Calculated properties

HF2⁻-induced splitting of TaO(OH)2-OTaO(OH)2 (Ta2O5 model cluster) at its Ta–O bond under aqueous conditions, 3 further explicit waters, etchant at 1 mol/L, a path on which the metal first binds the new group | ωB97M-V/SMD//B3LYP-D4 (remark: this method missed its lab check; includes the metal's uptake of water; the metal may hold too few waters; forms with a further bridge, which can be much lower, were left out) | electronic energy of the first transition state relative to the separated reactants (Ta-F forms and H transfer): -130.7 kJ/mol | electronic energy of the second transition state relative to the separated reactants (H transfer): -176.3 kJ/mol | electronic energy of the second intermediate relative to the separated reactants (with the bond whole and a new group other than water on the metal): -204.4 kJ/mol | electronic energy of the third transition state relative to the separated reactants (Ta-F forms): -172.6 kJ/mol
Si-Si cleavage by F⁻(aq) in SiGe modeled as the SiF3-Si(SiH3)2GeH3 cluster, 3 further explicit waters, etchant at 1 mol/L, associative path | ωB97M-V/SMD//B3LYP-D4 (remark: this method missed its lab check; no saddle was found, so a constrained structure stands in for it) | electronic energy of the first transition state relative to the separated reactants (Si-F forms): -38.5 kJ/mol
reaction of aqueous NH2O⁻ with Si(OSiH3)(SiH3)2-H (a cluster model of the native oxide on silicon) that breaks the Si-H bond, 3 further explicit waters, etchant at 1 mol/L, associative path | ωB97M-V/SMD//B3LYP-D4 (remark: this method missed its lab check) | electronic energy of the first transition state relative to the separated reactants (Si-O forms and H transfer): -41.0 kJ/mol | electronic energy of the intermediate relative to the separated reactants (adduct): -87.3 kJ/mol | electronic energy of the second transition state relative to the separated reactants (Si-H breaks and H transfer): -4.8 kJ/mol | electronic energy of the product complex relative to the separated reactants: -128.1 kJ/mol
HF2⁻-induced splitting of SiF3-OSiH3 (SiO2 model cluster) at its Si–O bond under aqueous conditions, no further explicit waters, etchant at 1 mol/L, associative path | ωB97M-V/SMD//B3LYP-D4 (remark: this method missed its lab check; no saddle was found, so a constrained structure stands in for it; with so few waters the separated reactants lie too high, so the etchant seems too reactive) | electronic energy of the first transition state relative to the separated reactants (Si-F forms): -19.0 kJ/mol
Ti-N scission by NH3 at an oxidized Ti nitride surface (aqueous, cluster model Ti(OH)3-NHTi(OH)3), 3 further explicit waters, etchant at 1 mol/L, a path on which the metal first binds the new group | ωB97M-V/SMD//B3LYP-D4 (remark: this method missed its lab check; includes the metal's uptake of water; the metal may hold too few waters; forms with a further bridge, which can be much lower, were left out) | electronic energy of the first transition state relative to the separated reactants (Ti-N forms): -90.7 kJ/mol | electronic energy of the intermediate relative to the separated reactants (with the bond whole and a new group other than water on the metal): -125.5 kJ/mol | electronic energy of the product complex relative to the separated reactants: -168.1 kJ/mol
Ge–Si bond cleavage in GeH(SiH3)(OH)-SiH3 (a cluster model of SiGe) by aqueous F⁻ in the presence of NH4⁺, 3 further explicit waters, etchant at 1 mol/L, its parts already together, direct path with no adduct | ωB97M-V/SMD//B3LYP-D4 (remark: this method missed its lab check; no saddle was found, so a constrained structure stands in for it) | electronic energy of the first transition state relative to the separated reactants (Ge-F forms and Ge-Si breaks): 81.3 kJ/mol
the aqueous cleavage of the Ge-O bond of Ge(OH)-OGeOH (a cluster model of GeO) by water, 3 further explicit waters, in pure water, associative path | ωB97M-V/SMD//B3LYP-D4 (remark: this method missed its lab check; no saddle was found, so a constrained structure stands in for it) | electronic energy of the first transition state relative to the separated reactants (Ge-O forms): -27.3 kJ/mol
HF2⁻ attack on Si(SiH3)3–Cl (molecular model of silicon after a halogen etch) in water with rupture of the Si–Cl bond, 6 further explicit waters, etchant at 1 mol/L, associative path | ωB97M-V/SMD//B3LYP-D4 (remark: this method missed its lab check; no saddle was found, so a constrained structure stands in for it) | electronic energy of the first transition state relative to the separated reactants (Si-F forms and H transfer): -19.5 kJ/mol | electronic energy of the second transition state relative to the separated reactants (Si-Cl breaks): -62.5 kJ/mol